First-principles data

Formula  Symmetry  System  Theory  Remark  Result
reaction Ru(C2H5)Cp(CO)2* → Ru(C2H5)(CO)2* + (Cp)* on Ru(10-15) precovered with 8.9 O per nm²  -  supercell area of 1.69 nm²  rev-vdW-DF2  the layer has a lower arrangement that the search missed; the layer rearranges into a higher form than its reference, and a lower one may exist; the search may have missed a lower arrangement of the layer; DFT didn't follow the whole path  TS Ru···C distance (bond cleavage) 2.81 Å; absolute value of the transition-state imaginary frequency, frozen slab 79 cm-1; total net Bader charge of the adsorbed species in the TS geometry 0.17 e; ZPE(TS) − ZPE(reactant state) -0.10 eV
aqueous-phase F⁻ plus NH4⁺ step cleaving the Ge-Ge bond of GeH(OH)2-GeH3 (cluster representation of germanium)  -  3 extra explicit H2O, [preassociated etchant] = 1 M, direct route, no adduct  ωB97M-V/C-PCM//B3LYP-D4  this method missed its lab check; the change with temperature is unreliable; ωB97M-V's barriers for Ge and SiGe are far above those from measured etch rates  per-bond log10 TST rate (rate in s⁻¹) for 1 M preassociated etchant at T = 80 °C -5.7
In-Ga-O in the amorphous phase (In:Ga at. ratio 1:5)  -  Ga atom (bonded to 4 O; 3.53 Å from the defect) at interstitial H (charge -1; as H on metal; nearest metals In at 1.8 Å, Ga at 2.5 Å, Ga at 2.7 Å, Ga at 2.9 Å and Ga at 3.0 Å)  LAK on r2SCAN geometries  such values missed their lab check; a learned potential made the glass; usually not the lowest form at this charge  ⁷¹Ga NMR quadrupolar coupling parameter C_Q 12.8 MHz
perovskite BaTiO3 with 1 Bi for Ba and 1 Sc for Ti in 8 formula units  -  one quasi-random cell, stress-free, space group R3m, pseudocubic axes a ≤ b ≤ c, single domain at 0 K and fixed strain  PBEsol  the same calculation in r2SCAN+rVV10 missed its lab check; the cell is polar, so this may be a frozen ferroelectric's response  minimum eigenvalue of the total (electronic + ionic) dielectric tensor 27.2; intermediate principal static dielectric constant 62.4; ε_static (largest eigenvalue) 62.4
β-Si3N4  P63/m  (Ge_Si–B_Si) defect complex, charge-state-specific ground-state geometry  DD-r2SCAN  not checked against measurements  acceptor ionization energy (-/0) 1.43 eV; pressure coefficient of ε(0/-1) − EV -3 meV/GPa; pressure coefficient of the energy separation from the (0/-1) level up to the CBM 17 meV/GPa
amorphous In-Ga-Zn oxide (In:Ga:Zn = 4:1:1)  -  In atom (with a share of the trapped electrons; neighbours O at 2.06, 2.20, 2.25 and 2.38 Å; nearest metal In at 2.92 Å; 1.62 Å from the defect) at an O vacancy with one H 4.1 Å away (charge -1; as H on metal; the missing O was bonded to 3 In and 1 Ga; the metals nearest to the vacant site are In at 1.6 Å, In at 1.7 Å, In at 2.5 Å, In at 3.3 Å and In at 3.4 Å)  r²SCAN  a learned potential made the glass; it may ionize in a larger cell; metals trap two of the electrons, and in HSE06 such forms are almost never as stable as charge +1  number of s electrons gained within the atom's sphere on introducing the defect 0.07
monoclinic P21/c Hf0.5Zr0.5O2 doped with 12.5% Ti on the cation sites  -  -2% biaxial strain relative to the polar phase's (001) plane, lowest-energy orientation for this phase, one Hf14Zr14Ti4O64 SQS cell  HSE06 on r2SCAN+rVV10 geometries  not checked against measurements  total energy difference with respect to the Pca2_1 ferroelectric film -60.6 meV per formula unit
hydroxylated anatase TiO2 (001) facet with 4.7 singly coordinated OH groups per nm²  -  C atom (in C4H8O; bonded to 2 H and 2 C; one of 2 alike) of reacted butanal (turned into C4H9O2 (with OH from the slab, on Ti)), coverage 0.78 × 10¹⁴ cm⁻²  r2SCAN ΔSCF on r2SCAN+rVV10 geometries  the real surface's full reconstruction is left out; other products may be lower  C 1s core ionization energy (relative to the vacuum level of the surface with no adsorbate, calibrated using one experimental peak) 290.03 eV
rhombohedral perovskite AlLaO3  -  Mn diffusing interstitially, path: the lowest for long-range travel, charge +2  PBEsol  not checked against measurements  migration energy barrier 2.24 eV
4H-SiC  P63mc  B on C's site next to interstitial F, 4H polytype, charge -1, spin 1/2, on the quasi-cubic site of C, about Cs symmetry, nucleus: F with 3 Si at 1.88 to 1.93 Å and 1 B at 2.14 Å, part of the defect, 2.14 Å from the atom with the most spin  PBEsol on HSE06 geometries  this charge is never the stable one; in a test radical the isotropic part was over 25% off the all-electron value  a_iso(¹⁹F) 271 MHz; anisotropic ¹⁹F hyperfine constant b (A∥ = a + 2b) 193 MHz
zinc-blende ZnS  -  B at the Zn position, using elemental reference phases for the atomic chemical potentials  r2SCAN with HSE06 band edges  not checked against measurements  formation energy with the Fermi level at midgap 2.35 eV; energetically most favorable charge state, Fermi level halfway between VBM and CBM 1 e
Se-substitutional W in freestanding ML 2H-MoSe2  -  -  r2SCAN+rVV10  not checked against measurements  E_f^0 (bcc W and solid Se references) 6.18 eV
SiO2 on strained Si0.75Ge0.25(001) lattice-matched in plane to Si  -  Si atom (bonded to 4 O at 1.61 to 1.63 Å; 5.2 Å from the defect's centre; 1.4 Å into the amorphous SiO2 from the interface) at interstitial H (charge 0; spin moment 1 μB; 0.9 Å into the amorphous SiO2 from the interface) in a stack  PBEsol ΔSCF on HSE06 geometries  atoms' shifts narrowly missed their lab check; one small model of the interface; the alloy is an ordered stand-in; the frozen core made Si's shifts 12% too large in test molecules; includes this model's interface dipole  initial-state term of the Si 2p XPS chemical shift, measured from the mean peak position within the Si0.75Ge0.25 layer of the defect-free model 1.52 eV; contribution of final-state effects to the silicon 2p XPS peak shift from the mean position inside the Si0.75Ge0.25 without the defect 1.88 eV
elementary step SiH2I2* → SiH2I* + I* on CoSi(100) (Co/Si termination) precovered with 1.9 cyclopentadienyl (Cp) per nm²  -  supercell area of 1.56 nm²  rev-vdW-DF2  this method missed its lab check on clean surfaces' barriers; the barrier may be too high, as the path starts above the reactants' lowest state; the clean surface's cell may differ in width  TS energy shift, covered minus clean surface, gas-referenced 0.56 eV
monoclinic HfO2  -  (W_Hf–La_Hf) defect complex, charge -1, spin 1, about C1 symmetry, nucleus: O with 1 W at 2.00 Å, 1 Hf at 2.03 Å and 1 La at 2.41 Å, 2.0 Å from the atom with the most spin  HSE06  -  ¹⁷O A-tensor eigenvalue of smallest magnitude 0.94 MHz; ¹⁷O principal hyperfine coupling constant (middle by magnitude) 4.78 MHz; ¹⁷O HFC principal value Aii (greatest in magnitude) -5.00 MHz; core contribution to the ¹⁷O Fermi contact term 1.75 MHz
transition state of the gas-phase silylation Ni(acac)2 + SiH2Cl2 → Ni(SiHCl2)(acac) + Hacac  -  singlet path; Hacac: acetylacetone (enol), acac: acetylacetonate  ωB97X-D3(BJ)  -  length of the breaking Ni–O bond 1.84 Å; order of the breaking nickel-oxygen bond from Mayer analysis 0.68; length of the breaking H–Si bond 1.74 Å; order of the breaking hydrogen-silicon bond from Mayer analysis 0.30; forming Ni–Si bond length 2.31 Å; BO_Mayer(Ni–Si) of the forming bond 0.70